Within RPA@r2SCAN, La1 S2 Sc1 (P4/mmm, no. 123) is found to have an energy of mixing from ScS and LaS in the Fm-3m structure of 178.8 meV/atom.